DFT-r2SCAN run on Sc2Mg5Zn [Amm2] finished: unscreened Drude plasma energy = 3.99 eV, lowest bare plasma energy over all polarisations = 3.66 eV, lowest plasmon excitation energy = 11.81 eV, −ε′/ε″ (633 nm) = 0.52, percentage of solar radiation absorbed by an opaque slab = 36 %, visible light transmittance of a 10 nm film = 30 %
r2SCAN+U run on Co8O2(AsO6)(AsO4)2 [C2/m] finished: largest local spin moment inside an integration sphere = 2.63 Bohr magnetons, ΔE (lowest non-altermagnetic order minus lowest altermagnetic order) = -9.6 meV per magnetic atom